1. three-step thermal ALD of CoSi2 with Co(CO)3(NO), SiH4 and H2 pulses, in that order, on CoSi2(110) with mixed Co–Si termination, doses: 10 Pa for 2 s then 100 Pa for 10 s then 100 Pa for 10 s, with 5 s purges: a mean-field microkinetic model on rev-vdW-DF2 (worse than guessing on published processes) (remark: this model missed its lab check; the model has no sink for the precursor's carbon, so any that stays limits growth; saturation is unsure, as dense layers rebuild the surface; no growth of CoSi2, with solid Si3N4 favoured; that may be false, as this functional puts deposition too far uphill) net Co growth per cycle (200 °C) 0.00 atoms/nm², net Si growth per cycle (200 °C) 0.00 atoms/nm², net Co growth per cycle (300 °C) 0.022 atoms/nm², net Si growth per cycle (300 °C) 0.044 atoms/nm²